Simulation summary

crystal  symmetry  measured  method  remark  net magnetization [μB per atom]
Ag2BeSiO4  C222, #21  -  r²SCAN  -  0.0
Cd2GaTe2I3  P3m1, #156  -  r²SCAN  -  0.0
Mg2PdB2  P-6m2, #187  -  r²SCAN  -  0.0
ZrPd3  Pm-3m, #221  -  r²SCAN  -  0.0
Mo4P3Se  P-6m2, #187  -  r²SCAN  -  0.0
RbAgTe  P4/nmm, #129  -  HSE06+D3  -  0.0
BaGe5  Imma  -  r²SCAN  -  0.0
CsGa7  R-3m, #166  -  r²SCAN  -  0.0
Zr2SbN  P6_3/mmc, #194  -  r²SCAN  -  0.0
BaCoSi2O6  Pmmm  -  r²SCAN+U  -  0.0
CuSn  P6/mmm, #191  -  GGA-PBE  -  0.0
NdCo2B2  P21/c  NdCo2B2 (I4/mmm): saturation moment per atom = 0.252 μB  r²SCAN  4f moments left out  0.0
KBa2AgO4  P4/mmm  -  r²SCAN+rVV10  -  0.0
Zr3C  P6_3/mmc, #194  -  GGA-PBEsol  -  0.0
Ac2Cu2Se  R-3m, #166  -  r²SCAN  -  0.0
KCd4SbP2  R-3m, #166  -  r²SCAN+rVV10  -  0.0
fluorite-type NbH2  -  -  r²SCAN+rVV10  -  0.0
BaHgGe2Se6  P1, #1  -  GGA-PBE  -  0.0
Na2TiO3  P-1, #2  -  r²SCAN  -  0.0
LaHgAlSe4  Ama2, #40  -  r²SCAN  -  0.0
YbAgPb  P-6m2, #187  -  r²SCAN  -  0.0
brannerite-type CdV2O6  C2/m  -  r²SCAN+rVV10  -  0.0
KGeH3  Cm, #8  -  r²SCAN+rVV10  -  0.0
AlOBr  Pmmn  -  r²SCAN  -  0.0